Calculated properties

At the r2SCAN level, Sr₃AsP [R3c, #161] shows an average volume per atom of 36 Å3/atom. According to r2SCAN, FeAlTiTe₄ [P3m1, #156] has a calculated bandgap energy of 0.0 eV. At the r2SCAN level, Sr₃RuO₅ [P4/nbm, #125] shows a formation energy of -2.5 eV atom⁻¹. At the r2SCAN level, Fe₂Pd₃CuAl₆ [P3̄m1, #164] shows a formation energy of -0.5 eV atom⁻¹. According to r2SCAN+rVV10, Y₅Pb₃ [P6₃/mcm, #193] has an average volume per atom of 29 Å3/atom. At the r2SCAN level, ZrTiVMn3 [R3m] shows a bulk modulus K of 73 GPa. At the r2SCAN level, YGa₃O₆ [C2/c, #15] shows a magnetic moment of 0.0 μ_B/atom. At the r2SCAN level, CoGe₂ [Fm3̄m, #225] shows a ρ of 7.72 g/cm³, a cohesive energy E_c of 4.17 eV atom⁻¹ and a DOS at E_F of 0.415 per eV per atom. Measurements on CoGe2 (face-centered orthorhombic) find a density of 7.5 g/cm³. At the r2SCAN+U level, CuFeRh₂O₅ [R3m, #160] shows an average volume per atom of 11 Å3/atom. At the r2SCAN+U level, CuGa₂O₄ [Pmma, #51] (remark: the magnetic order is undecided) shows a magnetic moment of 0.1 μ_B/atom. At the HSE06 level, Fe₂GeO₅ [I4₁/amd, #141] shows a calculated min. direct gap of 2.67 eV and a calculated fundamental gap including spin–orbit effects of 2.61 eV. At the r2SCAN level, AgScMoO₅ [Pca2₁, #29] shows a calculated min. direct gap of 2.15 eV. At the r2SCAN+rVV10 level, SrYSnSb₃ [P3̄m1, #164] shows a formation energy of -0.9 eV atom⁻¹. According to r2SCAN, SrO₂ [C2, #5] has a formation energy of -1.9 eV atom⁻¹. Experimentally, SrO2 (I4/mmm) has a formation enthalpy of -153.6 kcal/mol (298 K). According to r2SCAN, FePd₂Ga₇(1 1 0) [I4/mmm, #139] has an E_vac − E_F of 4.2 eV. At the r2SCAN+rVV10 level, Th₂COTe(0 0 1) [I4̄m2, #119] (another cut) (remark: may be polar) shows a γ_surf of 1.6 J m-2.